solid In(C4H10NO)(Me)2 (C4H10NO has SMILES CNCCC[O-]), molecular crystal, space group P21, 2 formula units per primitive cell, hypothetical packing copied from the Ga analogue by rev-vdW-DF2 (remark: the real compound may be bridged, and far less volatile) => shortest intermolecular In···C distance 4.18 angstrom